## Si(100)-(2×1) with OH-Si-Si-H dimers, all oriented the same way along the row, reaction O-H* + O-Si(SiCl3)Cl2* → (O)2Si(SiCl3)Cl* + HCl (later ligand exchange; following O-H* + Si2Cl6 → O-Si(SiCl3)Cl2* + HCl; the grafted Si is bonded to one O of the surface; SiCl3 = trichlorosilyl), 1.18 nm² cell
r2SCAN+rVV10 results
remark: not checked against measurements; may be largely strain
ΔE_rxn (separated products): 0.57 eV
energy change of reaction up to the adsorbed products: 0.76 eV

## the gas-phase dissociation Si(O)H⁻ → SiO⁻ + H
ωB97M-V//ωB97X-D3(BJ) results
remark: not checked against measurements
dissociation energy at 0 K: 2.85 eV

## gas-phase reaction ScCp2H → ScCp2 + H
a collision-limit estimate on ωB97M-V//PBE0-D3(BJ) results
remark: not checked against measurements
upper limit of log10 k∞ (k∞ in s⁻¹) at 200 °C: -14.4
upper limit of log10 k∞ (k∞ in s⁻¹) at 300 °C: -9.0
upper limit of log10 k∞ (k∞ in s⁻¹) at 400 °C: -5.2

## homogeneous gas-phase silylation step Nb(CH₃O)₅ + Si₂H₆ → Nb(CH₃O)₄(SiH₃) + SiH₃OCH₃
ωB97X-D3(BJ) results
molar reaction entropy Δ_rS at T = 298 K and p = 1 bar: 21.9 J/(mol K)
zero-point vibrational energy contribution to the heat of reaction: 2.8 kJ/mol